With ωB97X-D3(BJ), we obtain for the gas-phase oxidative-addition pathway from Rh(CH2CHCH2)(CO) + SiH2Cl2 to RhH(CH2CHCH2)(SiHCl2)(CO) (remark: the bond is only partly broken in the product) a distance in the product between the formerly bonded Si and H atoms of 1.88 angstrom, a residual Si···H Mayer bond order in the product after cleavage of that bond of 0.35, a newly formed Rh–Si bond distance in the product of 2.25 angstrom, a Mayer bond order of the new Rh-Si bond in the product of 0.90, a newly formed Rh–H bond distance in the product of 1.60 angstrom and a Mayer bond order of the new Rh-H bond in the product of 0.61. Calculations on the first transition state in the aqueous cleavage of the Si-H bond of Si(SiH3)(SnH3)(OH)-H (a cluster model of SiGeSn) by HF (3 further explicit waters, etchant at 1 mol/L, associative path; at this point: Si-F forms and 2 H transfers) with B3LYP-D4/C-PCM yield a Si(central)–H(leaving) bond length of 1.481 angstrom, an imaginary-mode frequency νi (magnitude) of 190 1/cm, an incipient Si–F bond length of 2.121 angstrom and a ∠(forming bond, bond to LG) of 82 degrees. With B3LYP-D4/C-PCM, we obtain for the second transition state in the aqueous cleavage of the Si-H bond of Si(GeH3)2(OH)-H (a cluster model of SiGe) by OH⁻ (3 further explicit waters, etchant at 1 mol/L, associative path; at this point: Si-H breaks) a Si(central)–H(leaving) bond length of 2.610 angstrom and an imaginary-mode frequency νi (magnitude) of 95 1/cm. With B3LYP-D4/C-PCM, we obtain for the transition state in the aqueous cleavage of the Si-H bond of SiH(SiH3)2-H (a cluster model of silicon) by water (helped by H3PO4) (3 further explicit waters, etchant at 1 mol/L, direct path with no adduct; at this point: Si-O forms, Si-H breaks and 4 H transfers) a Si(central)–H(leaving) bond length of 1.748 angstrom, an imaginary-mode frequency νi (magnitude) of 916 1/cm, an incipient Si–O bond length of 1.949 angstrom and a ∠(forming bond, bond to LG) of 176 degrees.